Computed values

reaction Ir(CO)$_{2}$* → Ir(CO)* + CO* on Si-terminated IrSi(011) (axes b < a < c) | optB88-vdW//rev-vdW-DF2 (remark: this method puts whole depositions too far uphill) | reaction energy (each species adsorbed separately) 0.49 eV
clean Si(001)-(2×1) under −1.5% biaxial strain, reaction As (second layer) + Si (top layer) → As (top layer) + Si (second layer) (direct exchange between the top two layers; the two bonded atoms swap places directly, with no adatom or vacancy to help), periodic surface cell, 2.29 nm² | r²SCAN+rVV10 (remark: not checked against measurements) | reaction energy -1.05 eV
pristine Ru(10$\bar{1}$0), reaction SiMe3(NMe2) → SiMe3* + NMe2* (SiMe3(NMe2) = (dimethylamino)trimethylsilane), simulation cell cross-section 0.92 nm² | optB88-vdW//r²SCAN+rVV10 (remark: not checked against measurements; its electronic state is in doubt; r2SCAN+rVV10's magnetism here may be an artefact) | reaction energy (from the separated reactants to the adsorbed products) -1.68 eV
CH$_{3}$Br(ads) → CH$_{3}$(ads) + Br(ads) on Al$_{3}$Sc(111) with mixed Al/Sc termination | rev-vdW-DF2 (remark: not checked against measurements) | reaction energy (each species adsorbed separately) -1.68 eV
the reaction Al(CH3CH(CH2)CH3)2(EtCp)* → Al(CH3CH(CH2)CH3)2* + (EtCp)* on Al/Co-terminated CoAl(110) | r²SCAN+rVV10//rev-vdW-DF2 (remark: this method puts whole depositions too far uphill; the program warned about an electronic state; the slab's lower magnetic state isn't used) | reaction energy (each species adsorbed separately) -0.08 eV
H$_{2}$O* dissociation into OH* and H* on the Si-terminated (112) surface of tetragonal MoSi$_{2}$ with 14.5 preadsorbed O atoms per nm², cell cross-section 1.24 nm^2 | rev-vdW-DF2 (remark: not checked against measurements; the surface itself rearranges; the layer rearranges into a lower form than its reference; the layer has a lower arrangement that the search missed; may include a further rebuilding of the surface) | reaction energy (each species adsorbed separately) -0.32 eV
a-HfO$_{2}$ slab with 6.7 surface OH per nm², reaction O-[C3H9Si]* + MoO2Cl2 → O-MoOCl2(O[C3H9Si])* at a full inhibitor layer of (dimethylamino)trimethylsilane (bound by SiMe3(NMe2) + H* → SiC3H9* + C2H7N; 2.5 per nm²), simulation cell cross-section 1.19 nm² | HSE06-D3(BJ)//r²SCAN+rVV10 (remark: not checked against measurements; one patch of a glass that a learned potential made) | reaction energy (from the separated reactants to the adsorbed products) -1.12 eV
WO(C$_{2}$H$_{5}$)Cl$_{3}$* → WO(C$_{2}$H$_{4}$)Cl$_{3}$* + H* on W(110) | RPBE//rev-vdW-DF2 (remark: this method puts whole depositions too far uphill; a bond is so stretched that an adsorbate may be little more than its pieces) | reaction energy (each species adsorbed separately) -0.44 eV
bare Cu(111), reaction Hf(NMe2)4 → Hf(NMe2)3* + NMe2* (Hf(NMe2)4 = tetrakis(dimethylamido)hafnium) at a full inhibitor layer of HCOOH (bound by HCOOH → CHO2* + ½ H2; 6.7 per nm²), 1.48 nm² cell | r²SCAN+rVV10 (remark: not checked against measurements; the inhibitors move aside, over an unknown barrier) | reaction energy (from the separated reactants to the adsorbed products) -1.25 eV
H$_{2}$O(ads) → OH(ads) + H(ads) on CoSi(100) with mixed Co/Si termination | rev-vdW-DF2 (remark: not checked against measurements) | reaction energy (each species adsorbed separately) -0.40 eV
amorphous SiO2 with 4.1 OH per nm², reaction O-H* + Ru(dmbd)(CO)3 → O-Ru(CO)3(dmbd·H)* (Ru(dmbd)(CO)3 = tricarbonyl(2,3-dimethylbutadiene)ruthenium) at a full inhibitor layer of trimethoxy(propyl)silane (bound by Si(nPr)(OMe)3 + H* → SiC5H13O2* + CH4O; 2.8 per nm²), less one molecule per cell,, 1.45 nm² cell | rev-vdW-DF2//r²SCAN+rVV10 (remark: not checked against measurements; one patch of a glass that a learned potential made; the slab has a lower form) | reaction energy (from the separated reactants to the adsorbed products) 0.45 eV
Mo–NO bond cleavage in adsorbed Mo(NO), giving Mo* + NO*, on Mo(110) | rev-vdW-DF2 (remark: this method puts whole depositions too far uphill; a ligand is bound by another atom than usual) | reaction energy (each species adsorbed separately) 0.01 eV
reaction CH3CH* → CH2CH* + H* on Si-terminated ZrSi2(021) (axes c < a < b) | RPBE//rev-vdW-DF2 (remark: not checked against measurements) | reaction energy (each species adsorbed separately) -0.23 eV
decomposition of surface-bound C$_{2}$H$_{6}$ to 2 surface-bound CH$_{3}$ fragments on aluminum/iridium-terminated IrAl(110) | rev-vdW-DF2 (remark: not checked against measurements) | reaction energy (each species adsorbed separately) 0.34 eV
a-Si$_{3}$N$_{4}$ surface bearing 4.3 NH$_{2}$ groups and 4.3 NH groups per nm², reaction N-H* + Mo(NtBu)2(NMe2)2 → N-Mo(NtBu)2(NMe2)* + HNMe2 (Mo(NtBu)2(NMe2)2 = bis(tert-butylimido)bis(dimethylamido)molybdenum) at a full inhibitor layer of acetic acid (bound by AcOH + NH2* → C2H3O2* + NH3; 4.3 per nm²), less one molecule per cell,, simulation cell cross-section 1.16 nm² | optB88-vdW//r²SCAN+rVV10 (remark: not checked against measurements; its edge-sharing tetrahedra may be unusually reactive; one patch of a glass that a learned potential made; the separated products may be too high; the slab has a lower form) | reaction energy (from the separated reactants to the separated products) -0.52 eV
F atom transfer from adsorbed CH$_{3}$F to the Al-terminated θ-CuAl$_{2}$(001) surface, leaving CH$_{3}$* | optB88-vdW//rev-vdW-DF2 (remark: not checked against measurements) | reaction energy (each species adsorbed separately) -2.56 eV
reaction Ti(CH3CH(CH3)OH)(CH3CH(CH3)O)3(NH2)* → Ti(CH3CH(CH3)O)3(NH2)* + CH3CH(CH3)OH* on N/Ti-terminated TiN(100) | rev-vdW-DF2 (remark: this method puts whole depositions too far uphill) | reaction energy (each species adsorbed separately) -0.28 eV
SiF$_{3}$I_ads → SiF$_{3}$_ads + I_ads on silicon-terminated tetragonal WSi$_{2}$(112) | rev-vdW-DF2 (remark: not checked against measurements) | reaction energy (each species adsorbed separately) -1.47 eV
H-covered Si$_{0.75}$Ge$_{0.25}$(001)-(2×1) under −1.0% epitaxial strain, commensurate with Si, reaction H* + H* → H2(g) (recombinative desorption) at the two atoms of one dimer (Si-H and Si-H), periodic surface cell, 2.36 nm² | rev-vdW-DF2//r²SCAN+rVV10 (remark: not checked against measurements; one random arrangement of the alloy) | reaction energy (to the separated products) 1.91 eV | reaction energy (to the adsorbed products, before desorption) 1.85 eV | desorption energy of the gaseous product 0.06 eV
CH$_{3}$* → CH$_{2}$* + H* on Ru/Si-terminated RuSi(110) with the CsCl structure | r²SCAN+rVV10//rev-vdW-DF2 (remark: not checked against measurements) | reaction energy (each species adsorbed separately) 0.35 eV
Au(111) at a terrace loading of 3.4 F/nm², etch step *AuF2 + *F → AuF3(g) (the Au is an adatom, and takes F from the terrace), 1.16 nm^2 surface supercell | RPBE//r²SCAN+rVV10 (remark: not checked against measurements) | reaction energy (to the separated products) 1.69 eV | reaction energy (to the adsorbed products, before desorption) 0.39 eV | desorption energy of the gaseous product 1.30 eV
Br atom transfer from adsorbed SiBr$_{3}$I to the Si-terminated Mo$_{3}$Si(110) surface, leaving SiBr$_{2}$I* | r²SCAN+rVV10//rev-vdW-DF2 (remark: not checked against measurements) | reaction energy (each species adsorbed separately) -1.55 eV
*SiFI2 → *SiI2 + *F on NbSi2(10-12) (Si-terminated) | RPBE//rev-vdW-DF2 (remark: not checked against measurements; the surface itself rearranges) | reaction energy (each species adsorbed separately) 0.15 eV
the reaction CH2CNHCH* → CH2CNHC* + H* on Co(0001) | rev-vdW-DF2 (remark: not checked against measurements) | reaction energy (each species adsorbed separately) -0.02 eV